{"formula": "SnGe6", "sg": "R-3m, #166", "case": "neutral Ge monovacancy (V(Ge)) (site 3 of 6), 42-atom host supercell", "xc": "HSE06 hybrid DFT", "density of states within about 0.4 eV of the Fermi energy [states/eV per atom]": 0.126}